SrAu2P4 [Fddd], at 600 K | DFT (r2SCAN) | κ-weighted median phonon group velocity for transport along the least conductive direction 1.3 km s⁻¹ | τ_median of heat carriers along the axis of smallest κ 9.8 ps
FrMnAlF6 [Imma] | r²SCAN+U (remark: has imaginary modes) | minimum phonon frequency (negative if imaginary) -22 cm-1 | phonon cutoff frequency 687 cm-1 | highest LO phonon frequency at Γ 675 cm-1
In8As7P [#216], at 300 K | r²SCAN+rVV10 | 3rd-order/2nd-order force ratio in percent for thermal displacements with classical statistics 18 | 100 × τ_4ph⁻¹/τ_total⁻¹ for heat-carrying modes 28
Cu2BeGeS4 [I-42m] | r²SCAN+SOC (remark: The undoped crystal's own electrons and holes change the coefficient by 10 μV/K or more up to 10¹⁸ per cm³ at 600 K and up to 10¹⁹ at 900 K, and the second set's often at heavier doping and lower temperature too. Those values, of which some even have their sign reversed, hang on the gap, and on giving electrons and holes the same relaxation time. r2SCAN usually makes a gap too narrow. HSE06 gives these bands a gap of 1.53 eV) | Seebeck coefficient at zero doping and T = 600 K -175 uV/K | Seebeck coefficient at zero doping and T = 900 K -138 uV/K
AlAuS2 [#166] | DFT (r2SCAN) | mean longitudinal optical phonon energy 51 meV
ZnBeS2 [Pmn21] | DFT (r2SCAN) (remark: signs depend on the cell's orientation) | second-order nonlinear coefficient d32 5.99 pm/V | second-order nonlinear coefficient d31 -5.24 pm/V | second-order nonlinear coefficient d33 -0.05 pm/V
RuSnCaO6 [#163] | DFT (r2SCAN) | mean vibrational wavenumber of the Ca sublattice 189 cm-1 | mean vibrational wavenumber of the Sn sublattice 178 cm-1 | mean vibrational wavenumber of the Ru sublattice 253 cm-1 | mean vibrational wavenumber of the O sublattice 419 cm-1
Al2Ge2O7 [#14], holes | HSE06+SOC | S (900 K, doping 1e+18 cm⁻³) 856 uV/K | S (900 K, doping 1e+19 cm⁻³) 657 uV/K | S (900 K, doping 1e+20 cm⁻³) 459 uV/K | S (900 K, doping 1e+21 cm⁻³) 261 uV/K